First-principles data

- electron-induced loss of a singly charged bromine cation from gas-phase CF3Br leaving neutral CF3 and 2 free electrons: PBE0-D3(BJ)//ωB97X-D3(BJ) thermochemical threshold E_th(0 K) 14.66 eV
- amorphous InGaZnO4 of low density (5.53 g/cm³), In atom (bonded to 6 O; 3.71 Å from the defect) at an O vacancy holding one H (charge +1; as H on metal; the missing O was bonded to 1 In and 2 Zn; nearest metals Zn at 1.5 Å, Zn at 1.6 Å, In at 2.5 Å, Ga at 2.9 Å and Zn at 3.4 Å): HSE06 on r2SCAN geometries (remark: such values missed their lab check, which had only other elements; a learned potential made the glass; the sign means little, as η is near 1) ¹¹⁵In quadrupolar coupling constant C_Q 161 MHz